First-principles data

At the GGA-PBE level, ZrSi4Ge5 in Imm2 shows a ΔE_f of 0.2 eV atom⁻¹.
According to rev-vdW-DF2, ordered ReS₀.₂₅Se₀.₂₅Te₁.₅ in #156 has a ΔE_f of 0.1 eV atom⁻¹.
According to AM05, AuCuSn₈ in #21 has a ΔE_f of -0.1 eV atom⁻¹.
At the GGA-PBEsol level, ZnAl in #65 shows a ΔE_f of 0.1 eV atom⁻¹.
At the GGA-PBE level, ReMn₅Pt₂ in #38 (remark: doubtful: it includes the strain energy of another functional's geometry) shows a ΔE_f of -0.2 eV atom⁻¹.
At the r²SCAN level, TiSiC2 in P3m1 (P3m1 order with 38% unlike pairs) (remark: doubtful: it includes the strain energy of another functional's geometry) shows a ΔE_f of -0.3 eV atom⁻¹.
According to GGA-PBE, TiNbCo4Al2 in P4/mmm has a ΔE_f of -0.5 eV atom⁻¹.
At the MACE-MPA-0 (machine-learned potential) level, W3MoC4 in Amm2 shows a ΔE_f of -0.1 eV atom⁻¹.
At the GGA-PBEsol level, ordered InP₀.₅Sb₀.₅ in #21 shows a ΔE_f of 0.1 eV atom⁻¹.
According to r²SCAN+rVV10, ordered In₀.₅Ga₀.₅S₀.₅Se₀.₅ in #187 (remark: doubtful: it includes the strain energy of another functional's geometry) has a ΔE_f of -0.7 eV atom⁻¹.
At the PBEsol+D3(BJ) level, CdIn₂SnO₆ in #187 (remark: doubtful: it includes the strain energy of another functional's geometry) shows a ΔE_f of -1.4 eV atom⁻¹.
According to GGA-PBEsol, CaNiCl5 in C2/c has a ΔE_f of -1.3 eV atom⁻¹.
According to rVV10, Zr3Ag4Ge2 in P-62m (remark: doubtful: it includes the strain energy of another functional's geometry) has a ΔE_f of -0.3 eV atom⁻¹.
At the LDA level, HfV₂TaN₄ in #156 (remark: doubtful: it includes the strain energy of another functional's geometry) shows a ΔE_f of -1.6 eV atom⁻¹.
At the rev-vdW-DF2 level, SbBN₂ in #164 shows a ΔE_f of 0.4 eV atom⁻¹.
At the MACE-MPA-0+D3(BJ) (machine-learned potential) level, BiAsSTe₂ in #160 shows a ΔE_f of -0.2 eV atom⁻¹.